Compound & Space group & Case & Theory & Remark & Result \\
\hline
Rb2Li4PSb & Pmm2 & - & PBEsol+D4 & - & formation enthalpy -0.51 eV atom⁻¹ \\
Mo3Cr & Immm & +2% biaxial strain in the (001) plane & SevenNet-0 (machine-learned potential) & doubtful: it relaxed to a cell whose proportions differ from the given one's by over 8% & average volume per atom 15.1 Å³ per atom \\
tetragonal W₂MoSi & P4₂/mmc & - & DFT-LDA & doubtful: it includes the strain energy of another functional's geometry & formation enthalpy -0.18 eV atom⁻¹ \\
Au2AgNiIn2 & C2 & - & DFT (PBEsol) & - & crystallographic density Dx 12.28 g cm⁻³; mean distance to the closest neighbouring atom 2.642 Å; unit-cell edge length a 8.936 Å; unit cell dimension b 5.289 Å; cell length c 5.286 Å; conventional unit cell angle β 121.2 degrees \\
rhombohedral FrOsF₆ & R3̄m & -1% biaxial strain in the (10-10) plane & r²SCAN+D3(BJ)-ATM & - & largest local spin magnetic moment μ_spin 1.672 Bohr magnetons; energy difference ΔE with respect to the unstrained lattice 0.431 meV atom⁻¹; half-trace of the in-plane stress tensor (compression negative) -0.369 GPa \\
AgCuGa2S2Te2 & C2 & - & optPBE-vdW & doubtful: the gap is so narrow that the bands may be inverted & electron effective mass 0.05 m_e \\
tetragonal strontium orthogermanate & I4/mmm & - & rigid-ion Morse (force field) & - & average volume per atom 13.1 Å³ per atom \\
monoclinic N₂S₃O₂ & C2/c & - & RS-DDH & - & theoretical minimum direct energy gap 3.187 eV \\
Sc3Sb2 & R-3m & - & r2SCAN meta-GGA & - & unit-cell edge length a 6.484 Å; cell length c 21.33 Å; crystallographic density Dx 4.856 g cm⁻³; mean distance to the closest neighbouring atom 2.894 Å \\
monoclinic BaSrCdSb₂ & Cm & - & PBEsol+D3(BJ) & - & harmonic mean of the directional hole effective masses 0.209 m_e; enthalpy of mixing ΔH_mix from the Cmc21 end members Ba₂CdSb₂ and Sr₂CdSb₂ 5.254 meV atom⁻¹ \\
double perovskite strontium aluminum tantalate & Fm3̄m & - & HSE06 hybrid DFT & - & theoretical electronic band gap 5.23 eV \\
tetragonal Ga₄As₂BiP & I4̄ & +0.8% biaxial strain in the (110) plane & r2SCAN meta-GGA & - & energy difference ΔE with respect to the unstrained lattice 1.384 meV atom⁻¹; half-trace of the in-plane stress tensor (compression negative) 1.138 GPa \\
orthorhombic VMoIrAu & Pmmm & on the lattice of VMoIrRh & DFT (PBEsol) & - & bulk resistivity at room temperature 19.2 μΩ-cm \\
monoclinic TlHgFCl₂ & P2₁/m & - & rVV10 & - & formation enthalpy -1.18 eV atom⁻¹ \\
monoclinic In₂AlSb₃ & Cm & - & DFT-LDA & - & formation enthalpy -0.13 eV atom⁻¹ \\
tetragonal SrCuSn₃ & I4mm & - & vdW-DF-C09 & - & average volume per atom 25.6 Å³ per atom \\
ThCr2Si2-type BaRh₂As₂ & - & - & r2SCAN meta-GGA & - & bulk resistivity at room temperature 38.9 μΩ-cm \\
tetragonal Ti₂TaNi & P4/mmm & on the lattice of Ti2MoNi & HSE06 hybrid DFT & - & lowest zone-center optical phonon frequency (negative if imaginary) 141.9 cm-1 \\
trigonal ZrCo₂P₂ & P3̄m1 & - & HSE06 hybrid DFT & without LO-TO splitting & highest phonon wavenumber at q = 0 (without LO–TO splitting) 421 cm-1 \\
tetragonal TaAu & P4/nmm & - & r2SCAN meta-GGA & - & average volume per atom 17.5 Å³ per atom \\
orthorhombic MgLuAlO₄ & Imma & - & r2SCAN meta-GGA & - & lowest zone-center optical phonon frequency (negative if imaginary) 75.14 cm-1; relative permittivity εr (electronic contribution, averaged over directions) 3.341; orientationally averaged refractive index in the long-wavelength limit 1.828 \\
tetragonal NbPd₆Ga & P4/mmm & on the lattice of NbNi6Ga & DFT (PBEsol) & - & ab-plane electron-phonon resistivity at 300 K 11.83 μΩ-cm; phonon-induced electrical resistivity in the c direction at 300 K 11.05 μΩ-cm; e-ph coupling constant 0.078; mean free path of electrons at 300 K 34.12 nm \\
tetragonal Ru₂Pt & I4/mmm & - & optB86b-vdW & - & formation enthalpy -0.01 eV atom⁻¹ \\
rhombohedral Al₇As₄Sb₃ & R3m & - & PET-OMat-S+D3(BJ) (machine-learned potential) & - & bulk modulus 63 GPa \\
RbLiZnSe2 & I-4m2 & - & DFT-LDA & - & theoretical minimum direct energy gap 1.900 eV \\
orthorhombic Ti₂Mo & Fmmm & - & optB86b-vdW & - & D(E) averaged from about 0.2 eV below to about 0.2 eV above EF 1.400 states/eV per atom; mean carrier speed at the Fermi energy 2.727 10⁵ m/s \\
cubic MgY₃C & Pm3̄m & - & MACE-MPA-0 (machine-learned potential) & - & GH 38.72 GPa; E_Hill 96.82 GPa; elastic modulus C11 108.6 GPa; elastic modulus C12 42.62 GPa; elastic modulus C44 43.08 GPa; Poisson's ratio from the Hill-averaged bulk and shear moduli 0.250 \\
SnGe5C2 & Cmm2 & at 8 GPa & WC & - & average volume per atom 16.6 Å³ per atom \\
tetragonal CoNi₂Cd₃ & P4/mmm & on the lattice of CoNi2Ga3 & PET-OMat-S (machine-learned potential) & without LO-TO splitting & highest phonon wavenumber at q = 0 (without LO–TO splitting) 314 cm-1 \\
La5Te & P4/mmm & - & DFT (PBEsol) & - & elastic modulus C33 40.09 GPa; elastic modulus C44 26.09 GPa; unscreened plasma energy averaged over polarisation directions 3.343 eV; ab-plane unscreened plasma frequency 3.300 eV; Drude plasma frequency for light polarized along c 3.427 eV; product of resistivity and electron mean free path, averaged over directions 13.95 10⁻¹⁶ Ω m² \\
tetragonal AgCuCdSiSe₄ & I4̄ & - & AM05 & - & formation enthalpy -0.35 eV atom⁻¹ \\
Ti3Ir & Immm & - & vdW-DF2 & - & formation enthalpy -0.58 eV atom⁻¹ \\